DFT results

Formula  Symmetry  Theory  Cell volume per atom [Å3/atom]
Ga3Al3AsP5  Cm, monoclinic  r²SCAN  20.8
Al6P2As3Sb  Cm, monoclinic  r²SCAN  23.0